Simulation summary

According to HSE06, AgCoY2 (P4/mmm) (remark: doubtful: it includes the strain energy of another functional's geometry) has an enthalpy of formation of -0.31 eV atom⁻¹.

According to PET-OMat-S (machine-learned potential), AlZn3Ca2 (P6_3/mmc) has an enthalpy of formation of -0.29 eV atom⁻¹.

According to MACE-MPA-0 (machine-learned potential), ZnYSbO (P4/nmm) has an enthalpy of formation of -1.72 eV atom⁻¹.

According to LDA, Nb2TiSnS8 (C2) (remark: doubtful: it includes the strain energy of another functional's geometry) has an enthalpy of formation of -0.99 eV atom⁻¹.

At the MS0 level, AgLiSO4 (I-4) (remark: doubtful: it includes the strain energy of another functional's geometry) shows an enthalpy of formation of -1.49 eV atom⁻¹.

At the PET-OMat-S (machine-learned potential) level, ZrHf5P2As2 (Amm2) (remark: doubtful: it relaxed to a cell whose proportions differ from the given one's by over 8%) shows an enthalpy of formation of -0.84 eV atom⁻¹.

At the RPA@r²SCAN level, ordered ZrSe0.25S0.75 (I4mm) shows an enthalpy of formation of -1.60 eV atom⁻¹.

At the optB88-vdW level, Co5Ti (Cmmm) (remark: doubtful: it includes the strain energy of another functional's geometry) shows an enthalpy of formation of -0.19 eV atom⁻¹.

At the r²SCAN+SOC level, Hf2ZrC3 (I4/mmm) (remark: doubtful: it includes the strain energy of another functional's geometry) shows an enthalpy of formation of -1.11 eV atom⁻¹.

According to PBEsol, TcSr2O4 (I4/mmm) has an enthalpy of formation of -2.42 eV atom⁻¹.

According to r²SCAN+D3(BJ)-ATM, zircon-type lutetium vanadate (remark: doubtful: it includes the strain energy of another functional's geometry) has an enthalpy of formation of -3.27 eV atom⁻¹.

At the SOGGA level, NiIr2Ru3 (P3m1) (remark: doubtful: it includes the strain energy of another functional's geometry) shows an enthalpy of formation of 0.04 eV atom⁻¹.